Calculated properties

Crystal, Space group, Case, Method, Remark, Highest zone-center phonon [cm⁻¹]
SrAg5, F-43m, -, DFT-LDA, without LO-TO splitting, 262
L12 VPt3, -, -, r2SCAN meta-GGA, without LO-TO splitting, 187
Fe2NiPd, Cmmm, -, r2SCAN meta-GGA, without LO-TO splitting, 298
MnGa, P213, under 5 GPa, GGA-PBEsol, without LO-TO splitting, 321
Ru2Rh4In5Ga, I4mm, +3% uniaxial deformation along [110], GGA-PBEsol, without LO-TO splitting, 231
LuNbS4, C2/c, -, SevenNet-l3i5 (machine-learned potential), without LO-TO splitting, 412
Na2Pt3Se4, Fmmm, -, PET-OMat-S (machine-learned potential), doubtful: it relaxed to a cell whose proportions differ from the given one's by over 8%; without LO-TO splitting, 231
HfTiFe4, F-43m, -, GGA-PBEsol, doubtful; without LO-TO splitting, 389
Ti3Zn2In, P4/mmm, -, MACE-MPA-0 (machine-learned potential), without LO-TO splitting, 235
Y6WO12, R-3, +1.2% uniaxial deformation along [0001], GGA-PBEsol, without LO-TO splitting, 774
InGa6P5As2, R3m, -0.75% uniaxial deformation along [11-20], PET-OMat-S (machine-learned potential), without LO-TO splitting, 363
Sc2AlIn, Fm-3m, in the Sc2ZnIn lattice, r2SCAN meta-GGA, without LO-TO splitting, 259